Calculated properties

Calculations on NaCs3Te [Cmc21, no. 36] with PBE yield a magnetic moment of 0.0 Bohr magnetons per atom.
With r²SCAN+rVV10, we obtain for Zn2Ba2Sb3As [P4mm, no. 99] a magnetic moment of 0.0 Bohr magnetons per atom.
With r2SCAN, we obtain for Pd2Ac [I41/amd, no. 141] a magnetic moment of 0.0 Bohr magnetons per atom.
Calculations on CuCsF3 [I4/mcm, no. 140] with HSE06 yield a magnetic moment of 0.0 Bohr magnetons per atom.